Simulation summary

When tetragonal GaAuTi<sub>2</sub> in No. 123 is calculated with r2SCAN, the cell volume per atom is 16 Å³/atom. We ran r2SCAN on monoclinic Y<sub>4</sub>CAsSe<sub>2</sub> in No. 10 and found that its cell volume per atom is 22 Å³/atom. When tetragonal Zr<sub>3</sub>Ge in No. 82 is calculated with r2SCAN, the cell volume per atom is 21 Å³/atom. We ran r²SCAN+rVV10 on monoclinic InAuSe<sub>2</sub> in No. 5 and found that its cell volume per atom is 26 Å³/atom. When monoclinic Bi<sub>2</sub>Au<sub>2</sub>KCs<sub>3</sub> in No. 6 is calculated with r²SCAN+rVV10, the cell volume per atom is 41 Å³/atom. When orthorhombic C<sub>10</sub>H<sub>10</sub>BiN<sub>11</sub> in No. 36 is calculated with r²SCAN+rVV10, the cell volume per atom is 11 Å³/atom. When tetragonal VRbCs<sub>2</sub>OF<sub>5</sub> in No. 107 is calculated with r²SCAN+U, the cell volume per atom is 19 Å³/atom. When monoclinic AlCoLi<sub>4</sub>O<sub>6</sub> in No. 5 is calculated with r²SCAN+U, the cell volume per atom is 8 Å³/atom. We ran r2SCAN on orthorhombic In<sub>9</sub>Ag<sub>4</sub>Sc<sub>11</sub> in No. 65 and found that its cell volume per atom is 22 Å³/atom. When CaY5 in P4/mmm is calculated with r2SCAN, the cell volume per atom is 35 Å³/atom. We ran r2SCAN on monoclinic TcPbNa<sub>2</sub>F<sub>8</sub> in No. 10 and found that its cell volume per atom is 15 Å³/atom. We ran r²SCAN+rVV10 on triclinic C<sub>36</sub>H<sub>36</sub>N<sub>2</sub>Si<sub>2</sub> in No. 2 and found that its cell volume per atom is 10 Å³/atom. We ran r²SCAN+U on K4CePu3O12 in C2/m and found that its cell volume per atom is 16 Å³/atom. When Ti2MnIr in Fm-3m is calculated with r2SCAN, the cell volume per atom is 14 Å³/atom. When hexagonal V<sub>6</sub>Ge<sub>2</sub>B in No. 189 is calculated with r2SCAN, the cell volume per atom is 13 Å³/atom. When Y2PtGa10 in I4/mmm is calculated with r2SCAN, the cell volume per atom is 19 Å³/atom. When monoclinic BaSb<sub>2</sub>F<sub>8</sub> in No. 12 is calculated with r²SCAN+rVV10, the cell volume per atom is 15 Å³/atom. When trigonal PuInCaCl<sub>6</sub> in No. 163 is calculated with r²SCAN+U, the cell volume per atom is 33 Å³/atom. When HfCr6P4 in P-6m2 is calculated with r2SCAN, the cell volume per atom is 13 Å³/atom. When Mo4Zn5 in I4/mmm is calculated with r2SCAN, the cell volume per atom is 15 Å³/atom. When monoclinic CrMgP<sub>2</sub>O<sub>7</sub> in No. 5 is calculated with r²SCAN+U, the cell volume per atom is 11 Å³/atom. We ran r2SCAN on trigonal Sc<sub>39</sub>N<sub>34</sub> in No. 164 and found that its cell volume per atom is 12 Å³/atom. When VNiRhPd in I-4m2 is calculated with r2SCAN, the cell volume per atom is 13 Å³/atom. We ran r2SCAN on orthorhombic CaCm<sub>2</sub>H<sub>8</sub> in No. 71 and found that its cell volume per atom is 10 Å³/atom.